Simulation summary

PbSnCl4 (space group R-3m); DFT (PBE); theoretical band gap 3.00 eV
NbMn2Al (space group Fm-3m), no spin; r2SCAN+rVV10 (remark: doubtful: it includes the strain energy of another functional's geometry); energy referenced to the solution from a ferromagnetic initial guess 350.7 meV per Mn atom
Hf5SiN8 (space group I-4); DFT (PBE); theoretical band gap 1.82 eV
Cr2WMoN4 (space group P3m1); PET-OMat-S (machine-learned potential); E_f -0.49 eV atom⁻¹
SnGe5 (space group P21); PBE0@PBE (remark: doubtful: the step to a band edge, which was taken from another method's bands, may not hold here); theoretical band gap 1.22 eV
Sr2ZrTiO6 (space group P4mm); DFT (LDA) (remark: doubtful); directionally averaged hole effective mass (harmonic mean) 1.462 m_e
TaMo3 (space group P4/mmm); DFT (PBE); crystal density 11.92 g/cc; mean nearest-neighbor separation 2.757 Å
ZrNbCN (space group R3m), +2% biaxial strain in the (0001) plane, other dimensions held; PET-OMat-S (machine-learned potential); strain energy per atom 17.46 meV atom⁻¹; ⟨σ_∥⟩ (tension positive) 11.21 GPa
RhCo (space group R-3m); DFT (PBEsol); mean density of states in a window of roughly ±0.2 eV centred on E_F 1.424 states/eV per atom; average Fermi velocity 3.638 10⁵ m/s; spin polarisation of the electronic states near the Fermi level -26.40 %; largest atomic spin magnetic moment 1.884 μ_B
InGaAl2O6 (space group R3), -0.8% biaxial strain in the (0001) plane; DFT (PBE); relative change in the (0001) interplanar spacing 0.536 %
SrTaNb2O6 (space group Amm2); DFT (PBEsol); volume per atom 12.5 Å^3/atom
Al2PAs (space group R3m), +0.5% biaxial strain in the (0001) plane; PET-MAD-S 1.6 (machine-learned potential); volume per atom 21.9 Å^3/atom
TlAlPAs (space group Pmm2); PET-OMAD-S (machine-learned potential); compression modulus 62 GPa
SnGe3Se4 (space group Pm); rev-vdW-DF2; a-axis lattice constant 4.442 Å; lattice parameter b 3.953 Å; lattice constant c 11.12 Å; crystal density 5.549 g/cc; mean nearest-neighbor separation 2.618 Å
Al2TaSbO8 (space group P2); r2SCAN+rVV10 (remark: doubtful); directionally averaged hole effective mass (harmonic mean) 1.613 m_e
CuFeC2O6 (space group R-3), -1.5% biaxial strain in the (0001) plane; B3LYP; largest atomic spin magnetic moment 3.941 μ_B